r2SCAN+U predicts that Al3VO6 (P-1, triclinic) has a formation energy of -3.1 eV/atom.
Measurements on KCrCl3 (phase not stated) find a formation enthalpy of -203.7 kcal/mol. DFT-r2SCAN gives KCrCl3 (Pnma) a formation energy of -1.8 eV/atom.
DFT-PBEsol predicts that Ho5In3 (I4/mcm) has a formation energy of -0.4 eV/atom.
r2SCAN+rVV10 predicts that Mg2Mn2P2O (I4/mmm, tetragonal) has a formation energy of -1.2 eV/atom.
DFT-r2SCAN predicts that La2NiO4 (I4/mmm) has a formation energy of -3.0 eV/atom.
r2SCAN+rVV10 predicts that KCo2As2 (I4/mmm, tetragonal) has a formation energy of -0.4 eV/atom.
Experiment gives MnI2 (P-3m1) a formation enthalpy of -59.3 kcal/mol (298 K). r2SCAN+U gives MnI2 (I-42d, tetragonal) a formation energy of -0.8 eV/atom.
As measured, NiTiO3 (R-3) has a formation enthalpy of -287.35 kcal/mol (298 K). r2SCAN+U predicts that NiTiO3 (C2) has a formation energy of -2.4 eV/atom.